{"compound": "Sr10TeSSe8", "space_group": "Cmmm", "method": "SCAN+rVV10", "remark": "doubtful: it includes the strain energy of another functional's geometry", "energy of mixing from Sr5SSe4 and Sr5TeSe4 in the I4/mmm structure [meV/atom]": 4.845}